Simulation summary

Formula; System; Method; Remark; Result
HfO₂ (amorphous, 6.7 surface OH per nm²); "surface O atom (bonded to Hf, and to Hf of the adsorbate; 0.3 Å below the adsorbate-free surface's top heavy atom) beside the adsorbed product of the step O-H* + O-Hf(NMe2)3* → (O)2Hf(NMe2)2* + HNMe2 (earlier: Hf(NMe2)4 binds at O-H and loses NMe2 as HNMe2), adsorption density 0.84 nm⁻²"; r²SCAN ΔSCF on r²SCAN+rVV10 geometries; "its lab check passed, but had no case like this; one small patch, and a learned potential made the glass; the product may have lower forms"; "O 1s BE (vs. E_vac of the adsorbate-free surface, one-point calibration to experiment) 534.09 eV; O 1s binding energy shift relative to the substrate peak -0.26 eV; initial-state contribution to the substrate-referenced oxygen 1s binding-energy shift -0.40 eV; relaxation contribution to the O 1s chemical shift with respect to the substrate peak 0.14 eV"
AlN(0001) with its top Al layer fully capped by OH and H₂O in a 3:1 ratio; "surface O atom (bonded to 2 H and Al; donating 2 H bonds to O; level with the adsorbate-free surface's top heavy atom; O-Al 1.82 Å) beside reacted acetic acid (split into C2H3O2 (on Al) and H (on O)), adsorption density 1.00 nm⁻²"; r²SCAN ΔSCF on r²SCAN+rVV10 geometries; "its lab check passed, but had no case like this; the slab has an unscreened polarization field; the surface is metastable, as it has a lower form; the slab's own field lowers the top's lines by roughly 0.55 eV against the substrate's; other products may be lower"; O 1s BE (vs. E_vac of the adsorbate-free surface, one-point calibration to experiment) 537.88 eV
dimerized Si(100) (2×1) fully covered by OH/H pairs, one per dimer, with the OH groups in line along one side of the row; "surface O atom (bonded to Si, and to Hf of the adsorbate; 0.2 Å above the adsorbate-free surface's top heavy atom) beside reacted Hf(NEt2)4 (turned into C16H41HfN4 (with H from the slab, on O)), adsorption density 0.42 nm⁻²"; r²SCAN ΔSCF on r²SCAN+rVV10 geometries; "its lab check passed, but had no case like this; the surface is metastable, as it has a lower form; other products may be lower"; O 1s BE (vs. E_vac of the adsorbate-free surface, one-point calibration to experiment) 534.59 eV
α-cristobalite SiO₂(101) surface with 2.4 OSi(CH3)3 and 2.4 OH groups per nm²; "O atom (in Cl2OS; bonded to S, and to Si of the surface) of reacted SOCl2 (turned into CH3Cl2OS (with CH3 from the slab, on Si)), adsorption density 0.61 nm⁻²"; HSE06 ΔSCF on r²SCAN+rVV10 geometries; "its lab check passed, but had no case like this; one of several forms of this termination; other products may be lower"; "O 1s BE (vs. E_vac of the adsorbate-free surface, one-point calibration to experiment) 536.54 eV; O 1s binding energy shift relative to the substrate peak -0.69 eV"
bare β-Si3N4(0001); "O atom (bonded to C, and to Si of the surface; O-C 1.34 Å, O-surface Si 1.65 Å) of intact adsorbed dicobalt hexacarbonyl tert-butylacetylene, coverage 0.67 per nm²"; r²SCAN ΔSCF on r²SCAN+rVV10 geometries; "its lab check passed, but had no case like this; the surface is metastable, as it has a lower form; partly dissociated, with a bond stretched by over 18%; at best metastable, as a reacted form is lower; a bond of the surface opens"; O 1s BE (vs. E_vac of the adsorbate-free surface, one-point calibration to experiment) 538.36 eV
fluorinated wurtzite ZnO(10-10), with 11.9 F per nm²; "surface O atom (bonded to 3 Zn; 2.7 Å below the adsorbate-free surface's top heavy atom) beside intact adsorbed hexafluoroacetylacetone (enol), coverage 0.75 per nm²"; PBEsol ΔSCF on r²SCAN+rVV10 geometries; "its lab check passed, but had no case like this; the surface is metastable, as it has a lower form; at best metastable, as a reacted form is lower; a bond of the surface opens"; "O 1s BE (vs. E_vac of the adsorbate-free surface, one-point calibration to experiment) 536.60 eV; O 1s binding energy shift relative to the substrate peak -0.59 eV"
monoclinic ZrO₂(-111) hydroxylated to 4.5 bridged OH groups/nm²; "surface O atom (bonded to 3 Zr, and to Zr of the adsorbate; 1.1 Å below the adsorbate-free surface's top heavy atom) beside the adsorbed product of the step O-H* + ZrBr4 → O-ZrBr3* + HBr, adsorption density 0.75 nm⁻²"; r²SCAN ΔSCF on r²SCAN+rVV10 geometries; "its lab check passed, but had no case like this; the product may have lower forms"; "O 1s BE (vs. E_vac of the adsorbate-free surface, one-point calibration to experiment) 534.45 eV; O 1s binding energy shift relative to the substrate peak -0.21 eV; initial-state contribution to the substrate-referenced oxygen 1s binding-energy shift -0.13 eV; relaxation contribution to the O 1s chemical shift with respect to the substrate peak -0.08 eV"
bare, unpassivated (101) surface of the anatase polymorph of TiO₂; "surface O atom (bonded to 2 Ti, and to Hf of the adsorbate; 0.1 Å above the adsorbate-free surface's top heavy atom; one of 2 alike) beside intact adsorbed HfI4, adsorption density 0.86 nm⁻²"; PBEsol ΔSCF on r²SCAN+rVV10 geometries; its lab check passed, but had no case like this; "O 1s BE (vs. E_vac of the adsorbate-free surface, one-point calibration to experiment) 535.80 eV; O 1s binding energy shift relative to the substrate peak 0.13 eV"
pristine Cu(100); "O atom (bonded to C, and to Cu of the surface; accepting an H bond from O) of intact adsorbed hexafluoroacetylacetone (enol), adsorption density 0.99 nm⁻²"; r²SCAN ΔSCF on r²SCAN+rVV10 geometries; its lab check passed, but had no case like this; O 1s BE (vs. EF, one-point calibration to experiment) 530.72 eV
hydroxylated hexagonal La2O3(0001), with 10.0 OH per nm²; "surface O atom (bonded to H and 2 La, and to Al of the adsorbate; 0.2 Å above the adsorbate-free surface's top heavy atom) beside the adsorbed product of the step O-AlCl2* + H2O → O-AlCl(OH)* + HCl (earlier: AlCl3 monomer binds at O-H and loses Cl as HCl), coverage 0.83 per nm²"; PBEsol ΔSCF on r²SCAN+rVV10 geometries; "its lab check passed, but had no case like this; one of several forms of this termination; the surface is metastable, as it has a lower form; the product may have lower forms; a little less sure, as it converged slowly"; O 1s BE (vs. E_vac of the adsorbate-free surface, one-point calibration to experiment) 535.71 eV
InGaZnO₄ (amorphous, 6.9 surface OH per nm²); "surface O atom (bonded to Ga and Zn, and to Ta of the adsorbate; 0.9 Å below the adsorbate-free surface's top heavy atom) beside the adsorbed product of the step O-Ta(NtBu)(NEt2)2* + H2O → O-Ta(NtBu)(NEt2)(OH)* + HNEt2 (earlier: Ta(NtBu)(NEt2)3 binds at O-H and loses NEt2 as HNEt2), adsorption density 0.86 nm⁻²"; PBEsol ΔSCF on r²SCAN+rVV10 geometries; "its lab check passed, but had no case like this; one small patch, and a learned potential made the glass; the surface is metastable, as it has a lower form; the product may have lower forms"; "O 1s BE (vs. E_vac of the adsorbate-free surface, one-point calibration to experiment) 534.87 eV; O 1s binding energy shift relative to the substrate peak 0.22 eV"
Ta₂O₅ (amorphous, 4.7 surface OH per nm²); "surface O atom (bonded to H and Ta, and to Al of the adsorbate; 2.3 Å below the adsorbate-free surface's top heavy atom) beside the adsorbed product of the step O-H* + O-AlMe2* → (O)2AlMe* + CH4 (earlier: AlMe3 monomer binds at O-H and loses Me as CH4), adsorption density 0.79 nm⁻²"; PBEsol ΔSCF on r²SCAN+rVV10 geometries; "its lab check passed, but had no case like this; one small patch, and a learned potential made the glass; the surface is metastable, as it has a lower form; the product may have lower forms"; "O 1s BE (vs. E_vac of the adsorbate-free surface, one-point calibration to experiment) 537.08 eV; O 1s binding energy shift relative to the substrate peak 1.74 eV"
pristine Al(111); "O atom (in C5H7CuO2; bonded to C and Cu) of the adsorbed product of the step Cu(acac)2 → Cu(acac)* + acac*, adsorption density 0.91 nm⁻²"; RPBE ΔSCF on r²SCAN+rVV10 geometries; "its lab check passed, but had no case like this; the product may have lower forms"; O 1s BE (vs. EF, one-point calibration to experiment) 531.46 eV
chlorinated α-Al₂O₃(0001) (5.1 terminal Cl/nm², 5.1 bridging OH/nm²); "surface O atom (bonded to 3 Al, and to Zn of the adsorbate; 2.7 Å below the adsorbate-free surface's top heavy atom; one of 2 alike) beside the adsorbed product of the step O-H* + ZnEt2 → O-ZnEt* + C2H6, adsorption density 0.73 nm⁻²"; HSE06 ΔSCF on r²SCAN+rVV10 geometries; "its lab check passed, but had no case like this; the product may have lower forms"; "O 1s BE (vs. E_vac of the adsorbate-free surface, one-point calibration to experiment) 538.06 eV; O 1s binding energy shift relative to the substrate peak -0.01 eV"
m-phase HfO₂(010) film between TiN(001) contacts with 7.5 added oxygen atoms per square nanometer; "O atom (bonded to 3 Hf at 2.06 to 2.17 Å; 2.7 Å from the defect's centre; 4.7 Å into the monoclinic HfO2(010) from the electrode's outer plane) at Ti on Hf's site (2.9 Å into the monoclinic HfO2(010) from the electrode's outer plane) in a stack"; PBEsol ΔSCF on r²SCAN geometries; "atoms' shifts narrowly missed their lab check; one small model of the interface; the oxide's binding energies are probably too high"; O 1s core-electron binding energy (CEBE) from the Fermi level, with one-line calibration to experiment 530.31 eV
fluorinated bixbyite In2O3(111), with 3.4 bridging F per nm²; "surface O atom (bonded to Mo of the adsorbate; 3.0 Å above the adsorbate-free surface's top heavy atom) beside reacted MoF6 (split into F5MoO (with O from the slab, on In) and F (on In)), coverage 0.56 per nm²"; PBEsol ΔSCF on r²SCAN+rVV10 geometries; "its lab check passed, but had no case like this; other products may be lower; less sure, as electrons probably drifted into a level that the hole pulls down"; "O 1s BE (vs. E_vac of the adsorbate-free surface, one-point calibration to experiment) 537.55 eV; O 1s binding energy shift relative to the substrate peak 1.96 eV"
pristine Ta(110); "O atom (in OH; bonded to H, and to 3 Ta of the surface; one of 2 alike) of reacted H2O2 (split into 2 × OH (on Ta)), adsorption density 0.81 nm⁻²"; PBEsol ΔSCF on r²SCAN+rVV10 geometries; other products may be lower; O 1s BE (vs. EF, one-point calibration to experiment) 532.90 eV
clean MgO(100) surface; "surface O atom (bonded to 4 Mg, and to Al of the adsorbate; 0.3 Å above the adsorbate-free surface's top heavy atom) beside the adsorbed product of the step AlMe3 → AlMe2* + Me*, adsorption density 0.71 nm⁻²"; r²SCAN ΔSCF on r²SCAN+rVV10 geometries; "its lab check passed, but had no case like this; the product may have lower forms"; "O 1s BE (vs. E_vac of the adsorbate-free surface, one-point calibration to experiment) 534.46 eV; O 1s binding energy shift relative to the substrate peak 0.59 eV; initial-state contribution to the substrate-referenced oxygen 1s binding-energy shift 0.85 eV; relaxation contribution to the O 1s chemical shift with respect to the substrate peak -0.26 eV"
(2×2) phase of fcc-site O on Ir(111) at 1/4 ML coverage; "O atom (bonded to C; O-C 1.14 Å; one of 4 alike) of intact adsorbed dicobalt hexacarbonyl tert-butylacetylene, adsorption density 0.98 nm⁻²"; r²SCAN ΔSCF on r²SCAN+rVV10 geometries; "its lab check passed, but had no case like this; at best metastable, as a reacted form is lower; a charge-transfer final state, so the main line may lie higher"; O 1s BE (vs. EF, one-point calibration to experiment) 532.90 eV
pristine Co(0001); O atom (bonded to H and C, and to Co of the surface) of intact adsorbed BuOH, adsorption density 1.19 nm⁻²; PBEsol ΔSCF on r²SCAN+rVV10 geometries; its lab check passed, but had no case like this; O 1s BE (vs. EF, one-point calibration to experiment) 533.03 eV
pristine Mo(110); O atom (bonded to C, and to 3 Mo of the surface) of intact adsorbed 2,2,6,6-tetramethyl-3,5-heptanedione (enol), adsorption density 0.65 nm⁻²; PBEsol ΔSCF on r²SCAN+rVV10 geometries; its lab check passed, but had no case like this; O 1s BE (vs. EF, one-point calibration to experiment) 531.76 eV
bare β-Ga2O3(010); "surface O atom (bonded to 2 Ga, and to Zr of the adsorbate; 0.1 Å below the adsorbate-free surface's top heavy atom; one of 2 alike) beside reacted ZrCl4 (split into Cl3Zr (on Ga and O) and Cl (on Ga)), coverage 0.73 per nm²"; r²SCAN ΔSCF on r²SCAN+rVV10 geometries; "its lab check passed, but had no case like this; the surface is metastable, as it has a lower form; other products may be lower"; "O 1s BE (vs. E_vac of the adsorbate-free surface, one-point calibration to experiment) 536.01 eV; O 1s binding energy shift relative to the substrate peak -0.33 eV; initial-state contribution to the substrate-referenced oxygen 1s binding-energy shift -0.15 eV; relaxation contribution to the O 1s chemical shift with respect to the substrate peak -0.18 eV"